DFT results

| Crystal | Space group | Case | Method | Surface energy σ [J m-2] |
|---|---|---|---|---|
| Mg4NiRh | P6222 | (11-21) surface, no spin | r2SCAN+rVV10 | 1.37 |
| tetragonal Sc2MgGe2 (201) surface | P4/mbm, no. 127 | - | r²SCAN | 1.30 |
| orthorhombic ScHf4N5 (011) surface | Immm, no. 71 | - | r²SCAN | 2.06 |
| chalcopyrite InAlAs2 | I-42d | (211) surface | r²SCAN | 0.87 |